r2SCAN predicts that La4Pd3Ge (Pmm2, no. 25) has a width of hyperbolic range of 0.00 eV and a mean interband ε2 from 800 to 2500 nm of 30.
r2SCAN+rVV10 predicts that Rb6AuI2Cl3 (C2/m, no. 12) has an energy above hull of 35 meV/atom, a cohesive energy of 3.02 eV/atom, a density of 3.68 g/cm³ and a formation energy with spin-orbit coupling of -1.703 eV/atom.